## molybdenum platinum selenide Mo₃PtSe₈ in R-3, No. 148
MACE-MPA-0 (machine-learned potential) results
lowest optical phonon at the zone centre (negative if imaginary): 43.31 cm⁻¹

## Al3P2Sb in I-4m2, on the lattice of Al3P2As
HSE06 results
computed smallest direct gap: 1.782 eV

## TiMo2 in Cmme
PET-OMat-S (machine-learned potential) results
energy of formation: 0.0 eV/atom

## Ba2HfZrN4 in I-4
M06-HF results
computed band gap: 8.0 eV

## magnesium lanthanum nickel phosphide MgLaNi₂P₂ in P-3m1, No. 164, biaxially strained by -1.5% in the (11-20) plane
LAK results
computed band gap: 0.0 eV

## Nb2MoZn in P4/mmm
MACE-MPA-0 (machine-learned potential) results
volume: 17 Å³/atom

## calcium lanthanum palladium antimonide CaLaPd₂Sb₂ in P-3m1, No. 164
PET-OMat-S (machine-learned potential) results
remark: without LO-TO splitting
top optical phonon: 186 cm-1

## In2Al2PAs3 in P-4m2
PBEsol+D4 results
remark: without LO-TO splitting
top optical phonon: 372 cm-1

## Cs2GeClBr5 in I4mm
LDA results
volume: 30 Å³/atom

## GaBP₂ in P-4m2, No. 115, under uniaxial strain of +1.6% in the [100] direction
EV93 results
computed smallest direct gap: 0.889 eV

## Al₃BP₄ in P-4m2, No. 115
PET-OMAD-S (machine-learned potential) results
shear modulus (Hill average): 51.09 GPa
Young's modulus (Hill average): 130.2 GPa
elastic constant C11: 167.7 GPa
elastic constant C12: 40.79 GPa
elastic constant C13: 71.48 GPa
elastic constant C33: 166.8 GPa

## AlSiTe3 in C2/m, +1.5% biaxial strain in the (001) plane, other dimensions held
GW (G0W0@HSE06) results
computed band gap: 1.9 eV

## Heusler NbCo₂Al
TM results
net moment: 0.5 μB/atom
measured: saturation moment per atom 0.338 μB (at 4.2 or 5 K)

## cubic YOH in F-43m, No. 216
r2SCAN results
density: 4.788 g/cm³
mean distance to the nearest neighbour: 2.285 Å
lattice constant a: 5.277 Å
mean distance from Y to its 8 nearest neighbours: 2.285 Å

## intermetallic Pd₄AuIn in P-1, No. 2
MACE-MPA-0 (machine-learned potential) results
volume: 17 Å³/atom

## BP in R-3m
r2SCAN results
density: 2.971 g/cm³
mean distance to the nearest neighbour: 1.867 Å
lattice constant a: 3.209 Å
lattice constant c: 15.71 Å
shortest distance from B to another atom: 1.776 Å
measured: BP (sphalerite, F-43m): density 2.9 g/cm³ (low-temperature form)